Simulation summary

When Rb<sub>3</sub>VO<sub>4</sub> in P2<sub>1</sub>3 is calculated with DFT (r2SCAN), the calculated band gap is 4.50 eV.
We ran DFT (LDA) on the (10-12) facet of TlScHf<sub>2</sub>N<sub>2</sub> in P6<sub>3</sub>/mmc and found that its surface energy γ is 1.85 J/m^2.
When Zr<sub>3</sub>WRe<sub>5</sub> in R-3m is calculated with DFT (r2SCAN), the formation enthalpy is -0.36 eV/atom.
We ran the study of adsorption in HSE06 (starting from r²SCAN's structures) on the (010) facet of Sr<sub>4</sub>HfTi<sub>2</sub>O<sub>10</sub> in Cmcm and found that its HSE06 adsorption energy of CO is -0.80 eV.
When Tl<sub>4</sub>In<sub>3</sub>AlS<sub>8</sub> in Cc is calculated with hybrid DFT (HSE06), the calculated band gap is 2.51 eV.
When emplectite BiCuS<sub>2</sub> is calculated with DFT-PBEsol, the magnetic moment is 0.00 μ_B/atom.
When Zn<sub>3</sub>Sn<sub>3</sub>Sb<sub>6</sub>O<sub>16</sub> in Pccm is calculated with DFT (r2SCAN), the crystallographic density D<sub>x</sub> is 5.76 g/cm3, the decomposition energy (negative if stable) is 68 meV atom⁻¹ and the atomization energy per atom is 4.15 eV/atom.
When KScO<sub>2</sub> in I-42d is calculated with r²SCAN with spin-orbit coupling, ΔSCF scaled to measurement, the position of the A absorption band of Bi³⁺ is 3.64 eV.